First-principles data

ZrRuCoSi2 (space group F222) by r2SCAN -> formation energy -0.78 eV/atom
ScRbI4O12 (space group C2) by MACE-MPA-0 (machine-learned potential) -> formation energy -1.17 eV/atom
Al6MoO12 (space group R-3) by r2SCAN -> formation energy -2.96 eV/atom
Fe4N3 (space group I4/mmm) by SevenNet-l3i5 (machine-learned potential) -> formation energy 0.06 eV/atom
AlTa2V3 (space group P4/mmm) by SOGGA (remark: doubtful: it includes the strain energy of another functional's geometry) -> formation energy -0.06 eV/atom
TaN (space group P-62m) by PBEsol -> formation energy -1.36 eV/atom; vs experiment: TaN (phase not stated): formation enthalpy -252 kJ/mol, or -1.31 eV/atom (298 K)
ordered Ta0.5Nb0.5Co2 (space group P-3m1), P-3m1-ordered, unlike-pair fraction 38% by MACE-MPA-0 (machine-learned potential) -> formation energy -0.19 eV/atom
Au9InSn2 (space group P4/mmm) by PET-OMat-S (machine-learned potential) -> formation energy -0.05 eV/atom